Relaxed structures from a DFT study of Si on Al's site at the As core of the 90° Shockley partial in AlAs (F-43m)

They can include metastable forms and reference structures, such as a clean host or a free molecule. Learned potentials proposed many of the starting structures, and made any amorphous part.

The defect in the dipole's cell (Al287As288Si, charge +1), relaxed in r2SCAN:
576
Lattice="19.6482 -19.728 0.0167 22.0094 19.728 -0.0284 0 0 16.0645" pbc="T T T"
Al 22.737 -16.022 0.012
As 15.677 -13.563 0.013
As 22.633 -13.561 0.008
Al 18.008 -12.734 0.011
As 10.991 -10.266 0.024
As 17.978 -10.271 0.008
Al 20.303 -9.45 0.005
As 20.343 -6.987 0.005
As 27.23 -7.004 0
Al 22.662 -6.16 0.001
Al 29.537 -6.225 0.015
Al 8.613 -6.123 0.018
As 29.608 -3.754 0.021
As 36.243 -3.788 0.048
As 8.518 -3.668 0.018
As 22.798 -3.695 -0.002
Al 3.817 -2.861 0.009
Al 18.215 -2.869 -0.001
Al 1.105 0.421 0.014
Al 7.931 0.401 0.038
As 35.47 2.805 0.029
As 21.198 2.878 -0.007
Al 23.524 3.717 -0.008
Al 37.799 3.704 -0.008
Al 16.688 3.751 -0.003
As 30.652 6.12 0.041
As 16.755 6.195 0.005
As 23.636 6.175 -0.002
Al 19.05 6.998 -0.002
Al 25.964 6.993 0.005
Al 32.99 6.975 0.007
As 12.151 9.415 -0.014
As 19.068 9.453 0.003
As 26 9.456 0.001
Al 14.455 10.19 0.023
Al 21.37 10.279 -0.004
Al 28.328 10.283 0.013
As 21.326 12.741 -0.009
As 28.3 12.747 -0.005
Al 16.708 13.452 0.018
Al 23.636 13.568 -0.011
As 23.51 16.027 -0.025
Al 18.891 16.845 0.004
As 3.437 -0.416 0.072
Al 30.628 3.642 0.102
As 14.426 12.644 0.058
Al 31.917 -3.02 0.198
Al 13.979 0.611 0.249
As 32.474 -0.63 0.753
Al 11.653 0.602 1.359
As 34.782 -0.671 1.768
As 12.261 -3.576 1.858
As 28.856 -0.468 1.938
Al 24.374 0.432 1.933
As 10.969 2.928 1.92
As 16.982 -16.837 2.017
Al 19.3 -16.008 2.02
As 19.176 -13.554 2.017
As 26.068 -13.523 1.99
Al 14.481 -12.759 2.022
Al 21.49 -12.734 2.014
As 14.477 -10.279 2.015
As 21.454 -10.275 2.011
As 28.343 -10.273 1.995
Al 30.658 -9.525 2.007
Al 9.831 -9.396 2.036
Al 16.815 -9.446 2.017
Al 23.76 -9.448 2.01
As 30.654 -7.078 2.012
As 16.859 -6.978 2.021
As 23.792 -6.99 2.007
As 9.843 -6.905 2.024
Al 19.197 -6.159 2.014
Al 26.1 -6.186 2.004
Al 12.195 -6.059 1.953
As 5.029 -3.669 2.027
As 19.336 -3.696 2.018
As 26.203 -3.721 1.999
Si 35.124 -3.048 2.011
Al 21.674 -2.858 2.002
Al 28.503 -2.926 2.014
Al 14.706 -2.817 1.985
As 22.027 -0.407 1.985
Al 17.549 0.407 2.031
Al 39.335 0.448 1.972
As 4.228 2.871 2
As 17.77 2.868 2.006
As 24.695 2.882 1.991
Al 34.191 3.591 2.027
Al 20.07 3.705 2.007
Al 27.057 3.689 2.003
Al 6.493 3.755 1.963
Al 13.235 3.787 1.969
As 34.15 6.082 2.006
As 13.295 6.226 2.004
As 20.179 6.166 2.008
As 27.141 6.156 2.01
Al 8.717 7.01 1.956
Al 15.603 6.975 2.013
Al 22.487 6.999 2.008
As 15.612 9.423 2.03
As 22.523 9.462 2.007
As 29.516 9.452 2.023
Al 17.909 10.232 2.014
Al 24.841 10.291 2.008
As 17.878 12.694 2.015
As 24.811 12.756 2.001
Al 20.169 13.538 2.002
Al 27.135 13.596 2.005
As 20.047 15.999 1.988
Al 22.338 16.854 1.984
As 21.992 19.306 1.987
Al 32.957 -6.346 2.113
Al 7.359 -2.791 2.06
As 15.275 -0.423 2.063
Al 4.647 0.425 2.055
Al 29.485 6.969 2.052
As 32.935 -3.87 2.247
As 7.023 -0.343 2.179
As 31.762 2.784 2.157
Al 31.076 0.421 2.487
As 11.797 -0.39 3.675
Al 11.205 -2.761 3.928
As 38.133 -0.416 3.924
Al 27.703 0.423 3.896
Al 35.774 0.412 3.929
Al 9.866 3.779 3.949
As 20.445 -16.849 4.026
Al 22.75 -16.021 4.028
As 15.678 -13.566 4.025
As 22.632 -13.566 4.022
Al 18.009 -12.737 4.024
Al 24.932 -12.742 4.014
As 10.994 -10.274 4.037
As 17.982 -10.277 4.021
As 24.888 -10.289 4.014
Al 20.305 -9.454 4.019
Al 27.191 -9.496 4.007
Al 13.319 -9.398 4.016
As 27.193 -7.052 4.011
As 20.347 -6.993 4.016
As 13.34 -6.91 3.994
Al 29.506 -6.342 4.022
Al 22.662 -6.161 4.013
Al 15.701 -6.121 4.026
Al 8.687 -6.005 4.035
As 29.529 -3.917 3.986
As 15.806 -3.655 4.035
As 22.793 -3.701 4.008
As 36.252 -3.747 3.986
As 8.715 -3.49 4.039
Al 3.796 -2.871 4.026
Al 18.189 -2.852 4.022
Al 25.108 -2.876 4.003
As 3.444 -0.42 4.017
As 25.407 -0.42 3.974
Al 1.129 0.428 4
Al 14.094 0.388 4.037
Al 20.922 0.424 4.026
As 28.213 2.844 4.033
As 35.452 2.848 4.006
As 14.325 2.861 3.963
As 21.212 2.878 4.011
As 7.564 3.012 3.997
Al 16.623 3.681 4.005
Al 23.537 3.714 4.004
Al 37.799 3.704 3.99
As 16.723 6.143 4.019
As 9.857 6.227 3.958
As 23.65 6.178 4.011
Al 12.154 7.006 4.006
Al 19.024 6.967 4.016
Al 25.978 7.006 4.015
Al 32.991 6.965 4.022
As 12.147 9.448 4.015
As 19.055 9.428 4.02
As 26.024 9.478 4.013
Al 14.462 10.186 4.046
Al 21.357 10.265 4.015
Al 28.355 10.325 4.023
As 21.318 12.727 4.011
As 28.361 12.81 4.009
Al 16.708 13.477 4.005
Al 23.626 13.559 4.006
As 23.496 16.017 3.995
Al 18.891 16.869 3.962
As 18.584 -0.41 4.079
As 30.648 6.114 4.084
As 14.443 12.631 4.094
Al 30.616 3.636 4.153
Al 31.722 -3.012 4.288
Al 8.047 0.612 4.271
As 31.193 -0.607 4.81
Al 10.369 0.599 5.382
As 28.878 -0.618 5.777
As 34.801 -0.471 5.944
As 10.979 2.934 5.936
As 16.959 -16.847 6.029
Al 19.285 -16.019 6.032
As 19.167 -13.562 6.034
As 26.062 -13.526 6.037
Al 14.516 -12.717 6.034
Al 21.484 -12.743 6.031
As 21.446 -10.283 6.029
As 28.337 -10.28 6.016
As 14.494 -10.249 6.02
Al 23.753 -9.459 6.02
Al 30.645 -9.514 6.043
Al 9.832 -9.399 6.044
Al 16.83 -9.437 6.027
As 16.872 -6.976 6.021
As 23.779 -7.003 6.022
As 9.843 -6.909 6.04
Al 19.207 -6.159 6.024
Al 26.087 -6.216 6.021
Al 12.192 -6.059 6.023
As 26.175 -3.763 6.012
As 5.005 -3.7 6.026
As 19.346 -3.701 6.019
As 12.251 -3.573 6.023
Al 28.484 -3.042 5.991
Al 21.682 -2.863 6.019
Al 35.102 -2.924 6.039
Al 7.322 -2.809 6.031
As 22.044 -0.415 6.025
Al 24.358 0.444 6.002
Al 39.314 0.432 5.952
As 4.217 2.875 6.026
As 17.747 2.864 6.018
As 24.681 2.892 6.019
Al 13.267 3.72 5.979
Al 20.06 3.694 6.015
Al 27.03 3.711 6.02
Al 6.491 3.752 6.031
As 13.29 6.175 6
As 20.173 6.158 6.023
As 27.133 6.173 6.03
As 34.2 6.162 6.027
Al 8.716 7 5.979
Al 15.592 6.963 6.029
Al 22.484 6.99 6.019
As 22.518 9.453 6.022
As 29.512 9.467 6.038
Al 17.901 10.243 6.019
Al 24.836 10.279 6.02
As 17.866 12.709 6.015
As 24.8 12.741 6.014
Al 20.157 13.553 6.01
Al 27.122 13.573 6.011
As 20.012 16.018 5.986
Al 22.316 16.859 5.993
As 22.006 19.318 5.975
As 30.638 -7.071 6.052
Al 32.935 -6.312 6.114
Al 14.667 -2.794 6.062
As 6.749 -0.411 6.103
Al 4.478 0.414 6.064
Al 17.381 0.416 6.071
Al 34.276 3.7 6.056
Al 29.474 6.991 6.068
As 15.608 9.415 6.051
As 32.908 -3.868 6.2
As 14.996 -0.349 6.185
As 31.942 2.846 6.179
Al 32.588 0.475 6.503
As 10.221 -0.407 7.681
Al 10.838 -2.786 7.937
As 25.565 -0.417 7.95
Al 27.941 0.426 7.917
Al 35.968 0.409 7.903
As 20.432 -16.852 8.043
Al 22.735 -16.023 8.045
As 15.682 -13.552 8.045
As 22.632 -13.561 8.04
Al 18.011 -12.729 8.044
Al 24.923 -12.703 8.031
As 17.981 -10.267 8.04
As 24.897 -10.252 8.031
Al 27.207 -9.462 8.024
Al 13.328 -9.424 8.034
Al 20.305 -9.448 8.037
As 13.37 -6.952 8.009
As 20.345 -6.985 8.036
As 27.229 -7.004 8.032
Al 22.664 -6.16 8.032
Al 15.721 -6.146 8.032
As 29.607 -3.751 8.045
As 36.276 -3.794 8.009
As 15.856 -3.69 8.027
As 22.803 -3.695 8.027
Al 3.808 -2.862 8.04
Al 18.216 -2.869 8.032
Al 25.125 -2.865 8.016
As 18.588 -0.426 8.025
As 38.265 -0.43 7.98
Al 1.104 0.421 8.05
Al 20.903 0.426 8.013
As 35.475 2.837 8.048
As 7.627 2.875 8.011
As 21.198 2.879 8.027
As 28.244 2.864 8.005
As 14.405 3.012 8.014
Al 23.525 3.718 8.026
Al 37.803 3.717 8.023
Al 9.883 3.761 7.951
Al 16.688 3.753 8.029
As 9.853 6.206 7.981
As 16.755 6.197 8.037
As 23.636 6.176 8.032
Al 12.159 6.972 8.009
Al 19.047 7.007 8.03
Al 25.965 6.993 8.039
Al 32.991 6.977 8.039
As 12.152 9.415 8.02
As 19.061 9.465 8.033
As 26 9.456 8.035
Al 21.364 10.286 8.027
Al 28.328 10.283 8.046
As 21.317 12.748 8.023
As 28.298 12.747 8.029
Al 16.712 13.482 8.027
Al 23.628 13.571 8.02
As 23.498 16.029 8.005
Al 18.882 16.837 8.011
As 10.992 -10.264 8.056
Al 29.535 -6.222 8.054
Al 8.612 -6.124 8.051
As 8.516 -3.669 8.052
As 3.435 -0.416 8.104
Al 7.93 0.4 8.071
Al 30.631 3.645 8.138
As 30.653 6.123 8.074
Al 14.452 10.206 8.059
As 14.427 12.657 8.105
Al 31.916 -3.016 8.266
Al 13.979 0.612 8.282
As 32.476 -0.609 8.781
Al 11.653 0.602 9.391
As 34.777 -0.616 9.789
As 12.261 -3.576 9.891
As 16.977 -16.839 10.05
As 19.175 -13.555 10.049
As 26.063 -13.528 10.022
Al 21.488 -12.735 10.046
As 14.478 -10.275 10.048
As 21.452 -10.276 10.043
As 28.334 -10.282 10.027
Al 30.648 -9.535 10.039
Al 16.817 -9.444 10.05
Al 23.759 -9.45 10.042
As 30.64 -7.097 10.045
As 23.79 -6.992 10.039
Al 19.199 -6.158 10.046
Al 26.097 -6.188 10.036
Al 12.195 -6.059 9.986
As 19.339 -3.696 10.049
As 26.199 -3.723 10.03
Al 35.146 -3.046 10.049
Al 21.678 -2.859 10.033
Al 28.501 -2.933 10.044
Al 14.706 -2.817 10.017
As 28.854 -0.473 9.974
As 22.029 -0.408 10.017
Al 24.376 0.43 9.965
Al 39.325 0.44 10.006
As 4.225 2.868 10.032
As 10.969 2.928 9.952
As 17.77 2.87 10.037
As 24.697 2.88 10.023
Al 20.069 3.71 10.039
Al 27.059 3.687 10.035
Al 6.49 3.751 9.995
Al 13.235 3.788 10.002
As 34.151 6.087 10.039
As 13.295 6.226 10.036
As 20.176 6.173 10.04
As 27.143 6.154 10.042
Al 8.713 7.003 9.988
Al 15.602 6.979 10.045
Al 22.485 7.004 10.04
As 22.518 9.467 10.039
Al 17.902 10.253 10.045
Al 24.837 10.294 10.04
As 17.862 12.712 10.046
As 24.804 12.759 10.033
Al 20.153 13.549 10.034
Al 27.129 13.596 10.038
As 20.03 16.009 10.021
Al 22.321 16.852 10.017
As 21.987 19.306 10.019
Al 19.294 -16.01 10.052
Al 14.482 -12.755 10.055
Al 9.832 -9.397 10.069
As 16.86 -6.976 10.053
As 9.844 -6.906 10.057
As 5.021 -3.669 10.059
Al 7.353 -2.793 10.092
As 15.275 -0.422 10.095
Al 4.644 0.423 10.088
Al 17.549 0.408 10.063
Al 34.197 3.595 10.059
Al 29.487 6.968 10.086
As 15.611 9.426 10.061
As 29.517 9.452 10.056
Al 32.927 -6.317 10.151
As 7.021 -0.345 10.211
As 31.766 2.787 10.191
As 32.893 -3.877 10.294
Al 31.077 0.421 10.512
As 11.797 -0.39 11.707
Al 27.702 0.42 11.929
Al 35.743 0.425 11.918
Al 24.928 -12.746 12.046
As 24.883 -10.293 12.047
Al 27.186 -9.501 12.039
Al 13.319 -9.398 12.049
As 27.183 -7.059 12.045
As 20.347 -6.993 12.049
As 13.341 -6.91 12.027
Al 29.495 -6.347 12.05
Al 22.661 -6.162 12.046
As 29.491 -3.924 12.035
As 22.793 -3.702 12.041
Al 25.108 -2.878 12.036
Al 11.204 -2.761 11.96
As 25.405 -0.421 12.007
As 38.113 -0.421 11.953
Al 1.125 0.425 12.032
As 14.326 2.861 11.995
As 21.211 2.879 12.041
As 35.452 2.862 12.048
As 7.563 3.01 12.029
Al 16.623 3.682 12.037
Al 23.537 3.714 12.034
Al 37.797 3.707 12.023
Al 9.866 3.777 11.981
As 16.722 6.144 12.05
As 9.856 6.224 11.99
As 23.649 6.179 12.041
Al 12.153 7.005 12.038
Al 19.021 6.976 12.048
Al 25.977 7.006 12.046
As 12.147 9.445 12.046
As 26.022 9.478 12.044
Al 21.352 10.271 12.048
As 21.309 12.733 12.043
As 28.36 12.81 12.04
Al 23.618 13.561 12.039
As 23.483 16.018 12.031
Al 18.877 16.856 12.02
As 20.441 -16.851 12.058
Al 22.746 -16.024 12.06
As 15.679 -13.563 12.057
As 22.629 -13.568 12.054
Al 18.009 -12.736 12.056
As 10.994 -10.276 12.071
As 17.982 -10.276 12.053
Al 20.305 -9.454 12.051
Al 15.701 -6.121 12.059
Al 8.686 -6.006 12.067
As 36.28 -3.773 12.094
As 15.807 -3.655 12.067
As 8.713 -3.491 12.07
Al 3.786 -2.872 12.06
Al 18.191 -2.852 12.053
As 3.441 -0.421 12.05
As 18.584 -0.41 12.11
Al 14.094 0.388 12.069
Al 20.923 0.424 12.057
As 28.213 2.842 12.066
As 30.649 6.112 12.118
Al 32.993 6.962 12.056
As 19.048 9.438 12.052
Al 14.459 10.194 12.074
Al 28.354 10.325 12.054
As 14.445 12.634 12.115
Al 16.714 13.495 12.063
Al 30.618 3.632 12.185
Al 31.696 -3.043 12.288
Al 8.046 0.611 12.303
As 31.189 -0.627 12.835
Al 10.368 0.599 13.414
As 28.878 -0.618 13.811
As 28.335 -10.282 14.048
Al 28.47 -3.038 14.032
As 34.804 -0.478 13.959
Al 24.357 0.443 14.034
Al 39.307 0.427 13.965
As 10.979 2.933 13.968
As 17.747 2.864 14.05
Al 13.267 3.719 14.012
Al 20.06 3.694 14.045
Al 27.029 3.711 14.05
As 13.29 6.174 14.032
Al 8.715 6.998 14.01
Al 22.484 6.99 14.049
As 24.799 12.741 14.043
Al 27.121 13.573 14.043
As 20.011 16.016 14.043
Al 22.315 16.859 14.04
As 22.002 19.317 14.008
As 16.956 -16.851 14.062
Al 19.282 -16.022 14.065
As 19.166 -13.564 14.066
As 26.062 -13.527 14.069
Al 14.515 -12.721 14.066
Al 21.482 -12.744 14.064
As 14.493 -10.252 14.053
As 21.444 -10.285 14.062
Al 23.751 -9.46 14.053
Al 30.644 -9.517 14.071
Al 9.831 -9.4 14.076
Al 16.829 -9.438 14.06
As 30.636 -7.074 14.079
As 16.872 -6.977 14.054
As 23.776 -7.005 14.056
As 9.843 -6.909 14.071
Al 32.934 -6.318 14.128
Al 19.206 -6.159 14.056
Al 26.084 -6.217 14.054
Al 12.192 -6.06 14.055
As 26.164 -3.763 14.054
As 5.005 -3.7 14.056
As 19.345 -3.702 14.051
As 12.251 -3.573 14.055
Al 21.681 -2.864 14.051
Al 35.098 -2.932 14.068
Al 7.322 -2.809 14.062
Al 14.667 -2.795 14.094
As 6.749 -0.411 14.136
As 22.043 -0.416 14.057
Al 4.477 0.414 14.095
Al 17.381 0.416 14.103
As 4.217 2.874 14.057
As 24.68 2.891 14.05
Al 34.274 3.69 14.094
Al 6.491 3.751 14.062
As 20.172 6.158 14.051
As 27.132 6.173 14.06
As 34.199 6.154 14.065
Al 15.593 6.96 14.059
Al 29.474 6.99 14.099
As 15.609 9.411 14.078
As 22.518 9.453 14.051
As 29.511 9.467 14.069
Al 17.902 10.24 14.064
Al 24.836 10.279 14.052
As 17.868 12.705 14.067
Al 20.158 13.552 14.052
As 32.902 -3.875 14.215
As 14.996 -0.349 14.217
As 31.941 2.832 14.214
Al 32.591 0.457 14.52
As 10.222 -0.407 15.713
Al 27.939 0.428 15.944
Al 35.976 0.377 15.912
As 13.369 -6.954 16.041
Al 10.839 -2.786 15.969
As 25.563 -0.415 15.983
As 38.274 -0.43 16.014
Al 20.902 0.425 16.044
As 7.628 2.876 16.043
As 28.241 2.866 16.037
As 14.405 3.011 16.047
Al 9.883 3.761 15.983
As 9.852 6.206 16.014
Al 12.158 6.971 16.042
As 20.435 -16.852 16.075
Al 24.924 -12.702 16.063
As 24.898 -10.251 16.064
Al 27.209 -9.461 16.055
Al 13.327 -9.425 16.066
Al 15.72 -6.147 16.064
As 15.855 -3.691 16.059
Al 25.118 -2.862 16.054
As 18.587 -0.427 16.057
